DFT results

strontium lutetium oxide (SrLu2O4) (Cmcm) was studied in r²SCAN, where its ρ equals 8.45 g cm⁻³, its decomposition energy (negative if stable) equals 33 meV per atom and its E_coh equals 6.72 eV/atom. Within r²SCAN, Li4AlZrSi2O8(PO4) (Cc) is found to have a magnetization M of 0.0 Bohr magnetons per atom. Ga3O3N (Imm2) was studied in r²SCAN+rVV10, where its ρ equals 6.29 g cm⁻³, its decomposition energy (negative if stable) equals 76 meV per atom and its E_coh equals 4.83 eV/atom. Within r²SCAN+rVV10, PtAu2Sn4 (R-3m) is found to have a B0 of 95 GPa. The (10-14) surface of NbVC2 (R-3m) was studied in r²SCAN, where its workfunction equals 3.9 eV. Cu3Mo2O10 (P2_1/c) was studied in r²SCAN (remark: the magnetic order is undecided), where its highest magnetic moment on any atom equals 0.30 Bohr magnetons, its magnetisation μ0M equals 0.06 T and its lowest energy among non-FM spin configurations, referenced to FM equals 0.0 meV per magnetic atom. Al-site Cd in ordered Ga0.75Al0.25N (Cm) was studied in the study of a defect (r²SCAN, against HSE06's band edges, with one trapped carrier's self-interaction removed), where its defect formation energy at mid-gap under the most favorable growth conditions equals 2.99 eV. Sr6SnO8 (Fm-3m) was studied in r²SCAN, where its O vacancy formation energy E_vac at the surface equals 3.94 eV.